Computed values

hexagonal gallium nitride, Mg–B defect pair (Mg_Ga–B_Ga), charge 0, spin 1/2, about C1 symmetry, nucleus: Ga with 4 N at 1.88 to 1.95 Å, 1.94 Å from the atom with the most spin by r2SCAN on HSE06 geometries (remark: the isotropic part lacks core polarization; in a test radical the isotropic part was over 25% off the all-electron value) => A_iso(⁶⁹Ga) -97.8 MHz, anisotropic part (A∥ − a_iso)/2 of the ⁶⁹Ga hyperfine interaction 1.50 MHz